DFT results

1. La2NiCuGe4 (Amm2): GGA-PBEsol energy of formation -0.76 eV per atom
2. Ba<sub>3</sub>Sr<sub>2</sub>ZnO<sub>6</sub> (C2, monoclinic): MACE-MPA-0+D3(BJ) (machine-learned potential) energy of formation -2.52 eV per atom
3. Ni<sub>3</sub>Ir<sub>2</sub>PtCu<sub>9</sub> (Cm, monoclinic): PET-OMat-S (machine-learned potential) energy of formation 0.03 eV per atom
4. TaMo<sub>7</sub> (P4/mmm, tetragonal): PET-MAD-S 1.6 (machine-learned potential) energy of formation -0.06 eV per atom
5. V<sub>2</sub>Pt<sub>3</sub> (Immm, orthorhombic): RPA@r²SCAN energy of formation -0.60 eV per atom
6. AlGa<sub>4</sub>PAs<sub>4</sub> (R3m, rhombohedral): PET-MAD-S 1.6 (machine-learned potential) energy of formation -0.49 eV per atom
7. AgGe<sub>2</sub>Te<sub>3</sub> (C2/m, monoclinic), C2/m order: HSE06 hybrid DFT (remark: doubtful: it includes the strain energy of another functional's geometry) energy of formation -0.04 eV per atom
8. Ru<sub>3</sub>Pd<sub>3</sub>Al<sub>5</sub>Sn (Cmm2, orthorhombic): MS-PBEl (remark: doubtful: it includes the strain energy of another functional's geometry) energy of formation -0.81 eV per atom